DFT results

hexagonal AlB₂ (aluminum boride) in P6/mmm was studied in mBEEF, where its formation enthalpy equals -0.05 eV atom⁻¹. Experimentally, AlB2 (P6/mmm) has a formation enthalpy of -67 kJ/mol (hexagonal).

Within PET-MAD-S 1.6 (machine-learned potential), orthorhombic Ca₄ZnCd₃Si₄ (calcium zinc cadmium silicide) in Imm2 is found to have a formation enthalpy of -0.43 eV atom⁻¹.

Hg4Se3Te in Pmm2 was studied in PET-OMat-S (machine-learned potential), where its formation enthalpy equals -0.18 eV atom⁻¹.

CaCl2 in P42/mnm was studied in DFT (PBEsol), where its formation enthalpy equals -2.44 eV atom⁻¹. Experimentally, CaCl2 (Pnnm) has a formation enthalpy of -190.6 kcal/mol, or -2.755 eV/atom (291 K).

Within DFT (PBEsol), trigonal Y₂ZrIr₃ intermetallic in P3̄m1 is found to have a formation enthalpy of -0.75 eV atom⁻¹.

Within DFT (PBEsol), cubic Ge₃As₄ in Fd3̄m is found to have a formation enthalpy of 0.23 eV atom⁻¹.

Within MACE-MPA-0 (machine-learned potential), rhombohedral LaFe₂Si (lanthanum iron silicide) in R3̄m is found to have a formation enthalpy of -0.37 eV atom⁻¹.

cubic Ag₄Cu₄Bi₃Sb (silver copper bismuth antimonide) in P4̄3m was studied in DFT (r2SCAN), where its formation enthalpy equals 0.12 eV atom⁻¹.

Within r2SCAN+SOC, cubic V₃P (vanadium phosphide) in Pm3̄n is found to have a formation enthalpy of -0.72 eV atom⁻¹.

Within hybrid DFT (HSE06), Ba4LiZn in P4/mmm is found to have a formation enthalpy of -0.05 eV atom⁻¹.

Within DFT (PBEsol), monoclinic La₄C₄S₃O in Cm is found to have a formation enthalpy of -1.24 eV atom⁻¹.

Within WC, Sr2MoWO8 in I-4 (remark: doubtful: it includes the strain energy of another functional's geometry) is found to have a formation enthalpy of -2.71 eV atom⁻¹.

triclinic SbSe₂S₃F in P1 was studied in HSE06+D3(BJ), where its formation enthalpy equals -0.44 eV atom⁻¹.

orthorhombic Y₃Ag₂ intermetallic in Cmmm was studied in SOGGA, where its formation enthalpy equals -0.19 eV atom⁻¹.

α-Zn₂V₂O₇ was studied in DFT-LDA (remark: doubtful: it includes the strain energy of another functional's geometry), where its formation enthalpy equals -2.30 eV atom⁻¹.

tetragonal CdAt₂ in I4̄2d was studied in DFT (r2SCAN), where its formation enthalpy equals -0.84 eV atom⁻¹.

Within DFT (PBEsol), monoclinic Cs₂SrSn₂Se₃S in Cm is found to have a formation enthalpy of -1.11 eV atom⁻¹.

CaNiRuSi2 in I-4m2 was studied in MACE-MPA-0 (machine-learned potential), where its formation enthalpy equals -0.70 eV atom⁻¹.

Fr2CsCuF6 in Fm-3m was studied in DFT (PBEsol), where its formation enthalpy equals -2.25 eV atom⁻¹.

Within SCAN+rVV10, monoclinic Li₂ZnThTe₄ (lithium zinc thorium telluride) in P2/m is found to have a formation enthalpy of -0.91 eV atom⁻¹.

orthorhombic La₂ZnSi (lanthanum zinc silicide) in Amm2 was studied in DFT (PBEsol), where its formation enthalpy equals -0.52 eV atom⁻¹.

TiMnCoSn in F-43m was studied in DFT (r2SCAN), where its formation enthalpy equals -0.15 eV atom⁻¹.

Within SCAN, hexagonal Ti₂PtPdGa₂ intermetallic in P6̄m2 is found to have a formation enthalpy of -0.89 eV atom⁻¹.

Within DFT-LDA, triclinic AgInP₂Se₅S in P1 is found to have a formation enthalpy of -0.23 eV atom⁻¹.